Computed values

r2SCAN predicts that the Li interstitial neighboring a B dopant on a Si site in quartz (SiO₂) (P3₂21) (charge 0, C1 but nearly C2 symmetry, atom: the defect's B, with 4 O and 1 Li as neighbours) has an ωE (stiffest axis, all other atoms clamped) of 917 1/cm, a ν̃_E (intermediate-stiffness axis, all other atoms fixed) of 831 1/cm and a lowest vibrational wavenumber from the single-atom partial Hessian (all other atoms frozen) of 730 1/cm.
LAK with a full core hole on r²SCAN geometries gives an O atom (neighbours Ga at 1.88 Å (which has 4 O), Ga at 1.95 Å (4 O), Zn at 2.06 Å (4 O), Zn at 2.23 Å (5 O)) in low-density non-crystalline InGaZnO₄ (mass density 5.53 g/cm³) (sample 2, generated by quenching, no defect introduced, smeared by 1 eV, energy axis anchored to the peak position measured for ZnO) (remark: such values missed their lab check; a learned potential made the glass) an onset energy of the oxygen K-edge NEXAFS spectrum at the 0.25 Mb level of 532.60 eV, an O K-edge XAS intensity-weighted average energy (IWAE, 528–548 eV) of 538.23 eV, an energy of the 1st of 2 peaks in the oxygen K-edge X-ray absorption spectrum of 535.1 eV and a photon energy of O K-edge absorption peak 2 of 2 of 540.1 eV.
RPBE ΔSCF on r²SCAN+rVV10 geometries gives a surface Mo atom (bonded to 10 Mo, and to O and S of the adsorbate; 0.2 Å above the adsorbate-free surface's top heavy atom) beside reacted SOCl2 (split into S (on Mo), O (on Mo) and 2 × Cl (on Mo)) on uncovered (110) face of molybdenum (at a coverage of 0.89/nm²) (remark: other products may be lower) a binding energy of the Mo 3d5/2 photoemission line (zero at the Fermi level, calibrated using one measured line) of 228.07 eV and a ΔBE(Mo 3d5/2) vs. the substrate peak of 0.17 eV.
harmonic transition-state theory on r²SCAN+rVV10//rev-vdW-DF2 predicts that the elementary step cyclo[CH₂CH₂CH₂CH₂CH₂CH]* → cyclo[CH₂CH₂CH₂CH₂CHCH]* + H* on the Ru(101̄5) surface (remark: the same calculation in rev-vdW-DF2 missed its lab check on barriers) has a base-10 logarithm of the forward reaction rate constant in s⁻¹ at 200 °C of 12.8, a base-10 logarithm of the forward reaction rate constant in s⁻¹ at 300 °C of 12.9, a base-10 logarithm of the forward reaction rate constant in s⁻¹ at 400 °C of 13.0 and a log10(k_rev/s⁻¹) at 300 °C, per site at unit coverages of 6.1.
r²SCAN+rVV10 predicts that C₂H₄ adsorption on Si(100)-2×1 with a single H on each atom of every dimer (molecularly adsorbed at 0.85 per nm²) (remark: not checked against measurements; at best metastable, as a reacted form is lower in r2SCAN+rVV10) has an adsorbate binding energy Eb (more negative = stronger binding) of -0.15 eV.
HSE06 on r²SCAN+rVV10 geometries gives orthorhombic HfO₂ (space group Pbca, antipolar) (εxx = εyy = +3% referred to the polar phase's (011) plane, this phase's own lowest-energy orientation) (remark: not checked against measurements) an offset of the highest occupied level from that of the polar Pca2_1 film, aligned at the anions of -0.04 eV and a CBM relative to the polar Pca21 film's CBM, anion-aligned of -0.29 eV.